Computed values

MgNbFeAl [F-43m], on the lattice of MgNbRuAl by DFT-r2SCAN → total magnetic moment per atom 0.11 Bohr magnetons per atom
hexagonal SrMn2Al9 [P6/mmm] by DFT-PBE → total magnetic moment per atom 0.25 Bohr magnetons per atom
BaCaMnCoO5 [I4/mmm] by DFT-PBEsol → total magnetic moment per atom 0.53 Bohr magnetons per atom
trigonal BaFePtO6 [P-31c], in the ferromagnetic phase by rSCAN → total magnetic moment per atom 0.23 Bohr magnetons per atom
rhombohedral Ba4TiRu3O12 [R-3m], under 2.5 GPa pressure by DFT-PBEsol → total magnetic moment per atom 0.13 Bohr magnetons per atom
orthorhombic SrCo3B [Imma] by DFT-PBEsol → total magnetic moment per atom 0.66 Bohr magnetons per atom
tetragonal Tl2NiCl5 [I4mm] by mTASK → total magnetic moment per atom 0.12 Bohr magnetons per atom
tetragonal Pu2Pt2Ga [P4/mbm] by r2SCAN-L (remark: not the ground state) → total magnetic moment per atom 2.01 Bohr magnetons per atom
rhombohedral Mg2In3MnS8 [R-3m], under 0.5 GPa pressure by DFT-PBEsol → total magnetic moment per atom 0.29 Bohr magnetons per atom
cubic Ru3Si [Fm-3m] by PBEsol+SOC → total magnetic moment per atom 0.38 Bohr magnetons per atom
monoclinic C2CuN2Se2 [P2_1/c], using the C2HgN2Se2 cell parameters by HSE06+D3(BJ) → total magnetic moment per atom 0.14 Bohr magnetons per atom
RaCrS2 [P4/nmm] by DFT-PBEsol → total magnetic moment per atom 0.99 Bohr magnetons per atom